Computed values

Q: What does r²SCAN give for BaMg4In [Cmcm]?
A: The modulus of rigidity (G) is 18.3 GPa, the Young's modulus is 45.6 GPa, the Poisson's ratio is 0.25, the calculated density is 3.33 g cm⁻³, the bulk modulus under hydrostatic loading is 29.7 GPa and the universal anisotropic index is 1.4.

Q: What does r²SCAN+rVV10 shifted to the HSE06 gap give for B2O3 [R-3c]?
A: The E_onset (direct absorption, α = 1/μm) is 6.89 eV, the calculated absorption onset energy minus bandgap is 0.25 eV, the E_onset (direct absorption, α = 10/μm) is 7.39 eV, the 589 nm absorption coefficient due to k-conserving transitions is 0.00 per μm and the photovoltaic efficiency limit of a 0.5 μm film from direct optical transitions is 0.0 %.

Q: What does r²SCAN give for SrCa5Mg6 [Cmmm]?
A: The plasma frequency is 4.91 eV, the root-mean-square Fermi velocity is 6.14 ×10⁵ m/s, the product of resistivity and mean free path is 13.5 ×10⁻¹⁶ Ω m², the minimum plasma frequency is 4.60 eV, the largest principal plasma frequency is 5.20 eV and the ρλ along the most favorable axis is 12.2 ×10⁻¹⁶ Ω m².

Task: estimate the r²SCAN+rVV10 result for KHg2F6 [C2/m].
Answer: DOS at the Fermi level 0.29 per eV per atom